| crystal | space group | system | method | remark | result | experiment |
|---|---|---|---|---|---|---|
| CaLa2Te3 | P-3m1 | (10-10) surface, 11.7 Å film | r²SCAN | - | electron work function 3.2 eV | - |
| gold (Au) | #166 | (0001) facet, 4.8 Å film | GGA-PBEsol | doubtful | electron work function 5.6 eV | Au (Fm-3m): work function 5.3 eV (approximate) |
| Nb2W2Mo (110) | #42 | 6.5 Å film | GGA-PBEsol | - | electron work function 4.1 eV | - |
| InCoTiS3 | #11 | neutral sulfur interstitial, 36-atom cell, from the pure elements | GGA-PBEsol | - | formation energy 0.2 eV | - |
| Cd3In2GeO8 | #8 | neutral interstitial lithium, 28-atom cell, from the pure elements | HSE | doubtful: it includes the strain energy of another functional's geometry | formation energy -0.8 eV | - |
| Cd2HgZnS4 | #25 | neutral cadmium-site vacancy, 32-atom cell, from the pure elements | PET-OMAD-S (machine-learned potential) | - | formation energy 3.8 eV | - |
| Hf2Rh6C | Fm-3m | - | LDA | - | DOS within ~0.4 eV of E_F 0.533 states/eV per atom | - |
| Ag4GaSn | #12 | neutral tin interstitial, 24-atom cell | LDA | - | DOS within ~0.4 eV of E_F 0.286 states/eV per atom | - |